First-principles data

When a neutral Ga vacancy in In3GaP4 (P-43m) (Ga-rich) is calculated with r2SCAN meta-GGA (remark: ends as P on Ga's site beside a vacancy of P), the ΔM_tot is 0.9 μB.
When holes in CoSbS (Pbca) is calculated with r²SCAN with spin–orbit coupling (remark: The undoped crystal's own electrons and holes change the coefficient by 10 μV/K or more up to 10¹⁹ per cm³ at 600 K and up to 10²⁰ at 900 K, and the second set's often at heavier doping and lower temperature too. Those values, of which some even have their sign reversed, hang on the gap, and on giving electrons and holes the same relaxation time. r2SCAN usually makes a gap too narrow), the Seebeck coefficient α for a doping density of 1e+18/cm³ at 900 K is -40 uV/K.